First-principles data

Formula, System, Method, Remark, Result
α-cristobalite SiO2(101) with 4.9 single silanols per nm², "band of the Si-O stretch of OH bonded to Hf and Si (mixed with the motion of the slab's own bonds; one mode per cell) at the reacting site after the step O-HfCl3* + N2H4 → O-HfCl2(NHNH2)* + HCl (earlier: HfCl4 binds at O-H and loses Cl as HCl), 1.6 nm² cell", PBEsol, the product may have lower forms, mean length of the stretching bonds 1.679 Å
clean (2 × 1) Si(001) surface, "band of the antisymmetric B-H stretch of BH2 bonded to Si (one mode per cell) at the reacting site after the step BH3(g) → BH2* + H* (at the two atoms of one dimer (bare Si and bare Si)), 2.4 nm² cell", rev-vdW-DF2, the product may have lower forms, mean length of the stretching bonds 1.201 Å
saturated AlN(10-10) with one Al–OH bond per topmost Al and one N–H bond per topmost N, "band of the antisymmetric Al-N stretch of NH bonded to three Al (mixed with the skeletal bend at NH bonded to three Al; skeletal bend at Al bonded to three N and O; 9 modes per cell), 0.9 nm² cell", rev-vdW-DF2, -, mean length of the stretching bonds 1.894 Å
"Ge(100)-(2×1), with one OH and one H on each dimer, and every OH on the same side of the row", "band of the antisymmetric Hf-N stretch of N bonded to two C and Hf (mixed with the rock of CH3 bonded to N; skeletal bend at N bonded to two C and Hf; one mode per cell) at the reacting site after the step O-H* + Hf(NEtMe)4 → O-Hf(NEtMe)3* + HNEtMe, 1.3 nm² cell", PBEsol, the product may have lower forms, mean length of the stretching bonds 2.052 Å
hydroxylated α-Al2O3(0001) with a bridging OH density of 15.3 nm⁻², "band of the O-H stretch of hydrogen-bonded OH bonded to two Al (the 2nd highest in wavenumber of 3 such; one mode per cell) at the reacting site after the step O-H* + SiMe3Cl → O-SiMe3* + HCl, 1.4 nm² cell", PBEsol, the product may have lower forms, mean length of the stretching bonds 0.977 Å
bare GaAs(110), "band of the Hf-Cl stretch of Cl bonded to Hf (the higher in wavenumber of 2 such; one mode per cell) at the reacting site after the step HfCl4 → HfCl3* + Cl*, 1.4 nm² cell", r²SCAN+rVV10, the product may have lower forms, mean length of the stretching bonds 2.285 Å; Cartesian force constant between the bond's two atoms (along the bond) 17.6 eV/Å²
hydroxylated w-ZnO(0001) with a bridging OH density of 5.6 nm⁻², "band of the symmetric Si-C stretch of CH3 bonded to Si (one mode per cell) at the reacting site after the step O-H* + SiMe3(NMe2) → O-SiMe3* + HNMe2, 1.1 nm² cell", r²SCAN+rVV10, the slab has an unscreened polarization field; the product may have lower forms, mean length of the stretching bonds 1.879 Å; Cartesian force constant between the bond's two atoms (along the bond) 13.9 eV/Å²
otherwise H-covered Si0.5Ge0.5(001)-2×1, "band of the symmetric Si-H stretch of SiH3 bonded to Si (2 modes per cell) at the reacting site after the step Si2H6(g) → SiH3* + SiH3* (at the two atoms of one dimer (bare Si and bare Si)), 2.5 nm² cell", PBEsol, the product may have lower forms, mean length of the stretching bonds 1.501 Å